MgCu2SnTe4 (space group I-4); PBEsol (remark: doubtful: it includes the strain energy of another functional's geometry); formation enthalpy: -0.26 eV/atom
Si2GeO6 (space group C222), +2% biaxial strain in the (010) plane; rigid-ion Morse (force field); E_strain: 6.668 meV/atom; average of the two in-plane principal stresses (tension taken as positive): 3.581 GPa